First-principles data

Q: What does vdW-DF-C09 give for NiCu2Al3 (#42) (in the unit cell of IrCu2Al3)?
A: The density of states within about 0.2 eV of the Fermi energy is 0.445 states/eV per atom.

Experiment gives unstrained GaN (zinc blende, F-43m) an electronic permittivity of 5.35 (single crystal, 300 K).
Q: What does DFT (PBEsol) give for zinc blende GaN (#216) (biaxially strained by +0.8% in the (001) plane)?
A: The lowest optical phonon frequency at Γ (imaginary shown as negative) is 525.3 cm⁻¹ and the mean electronic dielectric constant ε_∞ is 5.993.

Q: What does DFT (PBEsol) give for Sn2ZrTiO6 (P4mm) (remark: doubtful: it includes the strain energy of another functional's geometry)?
A: The structural energy difference relative to the Amm2 form is -13.81 meV atom⁻¹.

Q: What does rev-vdW-DF2 give for H2CoO2 (#164) (biaxially strained by -1% in the (0001) plane)?
A: The spin polarization near the Fermi level is -99.88 %, the maximum site-projected spin moment is 2.609 Bohr magnetons, the E_strain is 0.605 meV atom⁻¹ and the average in-plane stress (tensile positive) is -1.652 GPa.

Q: What does DFT (PBE) give for ScGaAl2O6 (#146) (R3-ordered, unlike-pair fraction 75%) (remark: doubtful: it includes the strain energy of another functional's geometry)?
A: The relative energy vs. the R3 ordering with 100% heteroatomic pairs is 12.00 meV atom⁻¹.

Task: estimate the DFT (PBE) result for ordered HgS0.2Se0.8 (#160) ([0001] axis strained uniaxially by -1%).
Answer: volume 30.2 Å³/atom

Q: What does MACE-MPA-0 (machine-learned potential) give for CsSc2P2 (#139) (remark: doubtful: it relaxed to a cell whose proportions differ from the given one's by over 8%)?
A: The C44 is 8.25 GPa, the Voigt-Reuss-Hill Poisson ratio ν_VRH is 0.303, the longitudinal wave velocity of the polycrystalline aggregate is 3.801 km/s, the S-wave velocity of the polycrystalline material is 2.020 km/s and the Θ_D (elastic) is 217.0 K.

Task: estimate the DFT (PBEsol) result for Sr3HfTi2O9 (P-3m1) (+3% biaxial strain in the (0001) plane, other dimensions held).
Answer: average nearest-neighbor distance ⟨d_NN⟩ 2.153 Å, d_min(Ti–first shell) 1.975 Å and distance from Ti to its farthest first-shell neighbor 2.009 Å

Task: estimate the DFT (PBE) result for Sr2ZrRuO6 (#87) ([100] axis strained uniaxially by +1.5%).
Answer: density of states within about 0.2 eV of the Fermi energy 0.273 states/eV per atom, spin polarization near the Fermi level -99.05 %, maximum site-projected spin moment 1.092 Bohr magnetons, E_strain 1.627 meV atom⁻¹ and uniaxial normal stress (compression negative) 2.668 GPa

Q: What does DFT (PBEsol) give for NiAgCu2 (I-4m2) (+2.4% uniaxial strain along [110])?
A: The density of states within about 0.2 eV of the Fermi energy is 0.460 states/eV per atom, the average Fermi velocity is 5.794 10⁵ m/s, the E_strain is 2.639 meV atom⁻¹ and the uniaxial normal stress (compression negative) is 2.703 GPa.

Q: What does r2SCAN meta-GGA give for Cs2CdHgF6 (#225) (remark: doubtful: it includes the strain energy of another functional's geometry)?
A: The formation enthalpy is -2.46 eV per atom.

Q: What does HSE06@PBE give for ordered Cd0.5Zn0.5S (#156)?
A: The calculated bandgap is 2.43 eV.

Task: estimate the GLLB-SC result for In2Ge2O7 (Fd-3m).
Answer: effective mass of electrons 0.26 m0

Task: estimate the SevenNet-0 (machine-learned potential) result for WPtO4 (#65) (remark: doubtful: it relaxed to a cell whose proportions differ from the given one's by over 8%).
Answer: bulk elastic modulus 237 GPa

Task: estimate the r2SCAN meta-GGA result for MnRuCo2Pt2Ni2 (#123) (biaxially strained by -1.2% in the (001) plane).
Answer: volume 12.7 Å³/atom

Task: estimate the DFT (PBEsol) result for VMo3C2 (#7) (biaxially strained by +1% in the (001) plane).
Answer: density of states within about 0.4 eV of the Fermi energy 0.585 states/eV per atom, E_strain 3.632 meV atom⁻¹ and average in-plane stress (tensile positive) 5.106 GPa